Simulation summary

Ca on Hf's site next to a vacancy of O in monoclinic HfO2 (P21/c) (charge +1, spin 1/2, on the O site with 3 Hf at a mean 2.08 Å, about C1 symmetry, nucleus: Hf with 7 O at 2.04 to 2.23 Å, 2.23 Å from the atom with the most spin) was studied in r²SCAN on HSE06 geometries (remark: this charge is never the stable one; the isotropic part lacks core polarization), where its isotropic hyperfine coupling constant of ¹⁷⁷Hf equals -17.3 MHz and its ¹⁷⁷Hf anisotropic hyperfine parameter b (A∥ = a + 2b) equals -0.53 MHz.

Within optB88-vdW//rev-vdW-DF2, Al(CH3CH(CH2)CH3)3 adsorbed on Al-terminated RuAl(100) precovered with 1.9 CH3CH(CH2)CH3 per nm² (A = 1.61 nm²) (remark: the same calculation in rev-vdW-DF2 missed its lab check on clean surfaces) is found to have an adsorption energy E_ads (negative = bound) of -1.92 eV and a ΔE_ads relative to the clean surface (positive = weaker adsorption) of -0.15 eV.

Within rev-vdW-DF2//r²SCAN+rVV10, the reaction N-H* + SiMe3(NMe2) → N-SiMe3* + HNMe2 (first ligand exchange) on θ-TaN(0001), with a full layer of NH in the places of the next N (0.89 nm² cell) (remark: not checked against measurements; its electronic state is in doubt) is found to have a precursor-state adsorption energy before reaction (negative = bound) of -0.53 eV, a reaction energy with both reactants and products at infinite separation of -0.15 eV, a reaction energy excluding product desorption (separated reactants to adsorbed products) of -0.55 eV and an E_des (product) of 0.40 eV.

the gas-phase protolysis TaH3Cp2 + N2H4 → TaH3(NH2NH)Cp + CpH was studied in transition-state theory with Eckart tunneling on PBE0-D3(BJ)//ωB97X-D3(BJ) (remark: the same calculation in ωB97M-V missed its lab check on rates), where its log10 of the bimolecular rate constant in cm³/(molecule·s) at 100 °C (high-pressure limit) equals -32.5, its log10 of the bimolecular rate constant in cm³/(molecule·s) at 200 °C (high-pressure limit) equals -28.7, its log10 of the bimolecular rate constant in cm³/(molecule·s) at 300 °C (high-pressure limit) equals -26.2 and its log10 of the bimolecular rate constant in cm³/(molecule·s) at 400 °C (high-pressure limit) equals -24.4.

Within harmonic transition-state theory on rev-vdW-DF2, the MoSi2(110) surface step SiBr2Cl2(a) → SiBrCl2(a) + Br(a) (tetragonal phase, Mo/Si-terminated) (remark: this method missed its lab check on barriers; the saddle has no imaginary mode on a rigid slab; the barrier may be too low, as DFT didn't follow the whole path) is found to have a log10 of the forward rate constant in s⁻¹ at 200 °C of 9.4, a log10 of the forward rate constant in s⁻¹ at 300 °C of 10.0, a log10 of the forward rate constant in s⁻¹ at 400 °C of 10.4, a log10 of the reverse rate constant in s⁻¹ at 300 °C, per site at unit coverages of 5.1 and a log10 of the fraction of gas-phase collisions with the surface that lead to reaction at 300 °C of 0.0.

GaAlAs2 (P-4m2) with Mg on 3.12% of the Al sites (3.4×10²⁰ cm⁻³) (ordered alloy, periodic array of neutral dopants, at the undoped r2SCAN lattice) was studied in r2SCAN (remark: the same calculation in HSE06 missed its lab check), where its effect of spin-orbit interaction on the optical effective mass m*_opt (pure host, rigid bands, equal hole count) equals 23 %.

Within PBEsol, a 4-atom Ni cluster on α-cristobalite SiO2(101) with 2.4 OSiMe3 and 2.4 OH per nm² (lowest form found, unreacted with the surface) (remark: the same calculation in r2SCAN+rVV10 missed its lab check; may include a change of the surface itself; an atom lies within the surface; rests on an intact structure that is metastable against reacting with the surface; the flat form isn't level) is found to have an energy released per atom when isolated adatoms aggregate into the cluster (positive if exothermic) of 0.69 eV, an energy to remove one atom from the cluster as an isolated adatom of 1.26 eV, a formation energy per atom relative to the bulk metal of 2.37 eV, an Eb/n relative to isolated gas-phase atoms (positive = bound) of 3.09 eV and a dissociation energy into adsorbed 2-atom and 2-atom clusters of 3.34 eV.

Si–N bond cleavage in Si(OH)3-NHSi(CH3)3 (a cluster model of SiCN) by HF together with H3O⁺ in aqueous solution (extra explicit H2O: 3, etchant: 1 mol/L, preassociated, mechanism: associative) was studied in r²SCAN-D4/SMD//B3LYP-D4 (remark: this method missed its lab check; ωB97M-V's Si-N barriers are far below those from measured etch rates), where its overall free-energy barrier ΔG‡ (25 °C, largest climb from the reactants or any earlier minimum) equals 28.7 kJ/mol and its log10(k_Eyring/s⁻¹) per bond at 25 °C with 1 mol/L pre-associated etchant equals 7.8.

the P21/c monoclinic phase of ZrO2 with Ca dopants at 6.25% of cation sites and charge-neutralizing O vacancies at 3.12% of sites (in-plane cell vectors of the polar phase's (001) plane scaled by +2% biaxial strain, own orientation of lowest energy, one special quasi-random Zr30Ca2O62 cell) was studied in r²SCAN+rVV10, where its mean Born charge of calcium equals 2.48 e, its mean Born charge of zirconium equals 5.24 e and its mean Born charge of oxygen equals -2.62 e.

hydrogen interstitial (H_i) in amorphous In-Mg oxide with In:Mg = 5:1 (S1 (145-atom structural model)) was studied in HISS (remark: a learned potential made the glass; the activation energy is too high, to judge by measurements on In-Ga-Zn oxides), where its long-range diffusion barrier relative to the most stable site, q = +1 equals 1.41 eV.

An O atom (bonded to 1 In and 3 Zn at 1.93 to 2.23 Å) in amorphous oxide of In and Zn in the atomic ratio 1:5 (quenched, defect-free, sample ID 5) was studied in r2SCAN (remark: such values missed their lab check; a learned potential made the glass), where its C_Q(¹⁷O) equals 1.86 MHz and its ηQ equals 0.58.

Within r2SCAN, an O atom (bonded to 3 In and 1 Zn; 2.97 Å from the defect) at an O vacancy (charge 0; the missing O was bonded to 2 In and 1 Ga; nearest metals In at 1.4 Å, Ga at 1.8 Å, In at 2.9 Å, In at 3.3 Å and Zn at 3.5 Å) in a-In–Ga–Zn–O with cation ratio In:Ga:Zn = 3:1:1 (remark: such values missed their lab check; a learned potential made the glass; includes a lasting rearrangement of the glass) is found to have a C_Q(¹⁷O) of -3.64 MHz and a ηQ of 0.88.

Within r2SCAN, an O atom (bonded to 1 In, 1 Ga and 1 Zn; 2.98 Å from the defect) at an O vacancy holding two H (charge 0; as two H on metals; the missing O was bonded to 1 In and 3 Zn; nearest metals Zn at 1.8 Å, In at 1.9 Å, Zn at 2.0 Å, Zn at 3.2 Å and Zn at 3.2 Å) in amorphous InGaZnO4 with a low mass density of 4.75 g cm⁻³ (remark: not checked against measurements; a learned potential made the glass; includes a lasting rearrangement of the glass; with the core hole its sign may differ) is found to have an initial-state ΔBE(O 1s) vs. the O mean in the defect-free film of 0.13 eV and an initial-state contribution to the O 1s binding energy shift, referenced to the same atom with no defect present of 0.02 eV.

SiH3OC(CH3)(CHC(CH3)(O)) adsorbed on Ni/Si-terminated NiSi(010) (axes b < a < c) was studied in rev-vdW-DF2 (remark: a lower, chelated state may have been missed), where its shortest C-Ni distance (adsorbate C, surface Ni) equals 2.07 Å, its shortest C-Si distance (adsorbate C, surface Si) equals 1.95 Å, its shortest O-Si distance (adsorbate O, surface Si) equals 1.67 Å, its shortest Si-Ni distance (adsorbate Si, surface Ni) equals 2.31 Å, its shortest Si_ads–Si_surf distance equals 2.80 Å and its shortest H-Ni distance (adsorbate H, surface Ni) equals 1.59 Å.

amorphous Ru50Zr50 with one Ru atom replaced by Be (mean value over the sites sampled) was studied in RPBE on r²SCAN geometries (remark: the same calculation in r2SCAN missed its lab check; a learned potential made the glass; sites were chosen for an easy hop of the host's atom), where its vacancy-assisted diffusion activation energy measured from the Ru self-diffusion value (difference of migration barriers, less the binding to the vacancy) equals 0.50 eV.

Ru on Al's site in zinc-blende AlP (F-43m) (charge +1, no free-carrier scattering, 1e20 defects/cm³) was studied in r²SCAN + T-matrix and Boltzmann transport (remark: this method missed its lab check on dopants that give free carriers; the defect's scattering is probably a little low), where its LTC at 300 K with a 20 nm boundary MFP equals 10.9 W m-1 K-1, its LTC at 300 K with a 100 nm boundary MFP equals 21.3 W m-1 K-1 and its LTC at 300 K with a 1000 nm boundary MFP equals 34.3 W m-1 K-1.

Within ωB97X-D3(BJ), an intermediate of the gas-phase ligand exchange WO2Cl2 + Al(N(CH3)2)3 → WO2(N(CH3)2)Cl + Al(N(CH3)2)2Cl (singlet spin state, old bonds retained alongside the new) is found to have an entropy difference ΔS vs. free reactants (298 K, 1 bar) of -189.1 J/(mol K) and a total Hirshfeld charge of the reactant 1 fragment of -0.12 e.

The etch step (*Ge)(*Si)(*SiF)SiF + F(g) → (*Si)(*SiF)SiF2 + *Ge• (F• breaking the Si-Ge back bond, from the Si side; Ge in place of one of the site's Si neighbours) on Si(100)(2×1)-F, one F atop each dimer atom (cell area 1.18 nm²) was studied in RPBE//r²SCAN+rVV10 (remark: not checked against measurements; its electronic state is in doubt), where its ΔE from the separated reactants to the product equals -3.50 eV.

Within HSE06 on r²SCAN geometries, an O atom (bonded to 1 In and 3 Zn at 1.96 to 2.21 Å) in amorphous oxide of In and Zn in the atomic ratio 1:2 (quenched, defect-free, sample ID 5) (remark: such values missed their lab check; a learned potential made the glass) is found to have a C_Q(¹⁷O) of -1.99 MHz.

Within RPBE on r²SCAN geometries, K diffusion via vacancies in V2N (vanadium nitride) (P-31m, No. 162) (substituting for V, as a complex with a vacant V site) (remark: not checked against measurements; activation energies built on it missed their lab check) is found to have an in-plane migration barrier, (001) plane of 4.36 eV, an upper-bound activation energy for migration in three dimensions of 4.47 eV and a highest saddle-point energy for solute jumps, relative to the most stable solute–vacancy pair of 4.32 eV.

MgF2 (magnesium fluoride) (P4_2/mnm, No. 136) (rutile-type structure, shear on (110) along [001], other stresses relaxed) was studied in r2SCAN, where its true shear stress τ at γ = 21% equals 10.4 GPa, its true shear stress τ at γ = 24.5% equals 11.0 GPa and its true shear stress τ at γ = 28% equals 10.6 GPa.

Interstitial Ar in GaAl7N8 (Cm) (an ordered alloy) was studied in r2SCAN (remark: the guest may have taken a host atom's site), where its Bader charge of the Ar atom in charge state +3 equals -0.14 e.

Within ωB97X-D3(BJ), the transition state for protolytic cleavage in the gas-phase reaction of SiH3N(CH3)2 and H2O2 to form SiH2(N(CH3)2)(OOH) plus H2 (singlet pathway) is found to have a bond-breaking Si···H distance of 1.80 Å, a Mayer bond order of the breaking Si–H bond of 0.45, a bond-breaking H···O distance of 1.29 Å, a Mayer bond order of the breaking H–O bond of 0.33, an interatomic distance R(Si-O) of the incipient bond of 1.99 Å and a Mayer bond index for the forming Si-O bond of 0.53.

Within r²SCAN on r²SCAN+rVV10 geometries, an N atom (bonded to H, C and Si; donating an H bond to O; one of 2 alike) of intact adsorbed SiH2(NHtBu)2 on Ru(0001)-(2×2) with 0.25 ML of O in hcp sites (surface concentration Γ = 0.57 nm⁻²) (remark: at best metastable, as a reacted form is lower) is found to have a ground-state Bader charge of N of -1.62 e, a final-state Bader charge of N, including the core-hole charge of -1.45 e and an adsorbate Bader electron gain in the core-hole state (overstates charge transfer) of 0.35.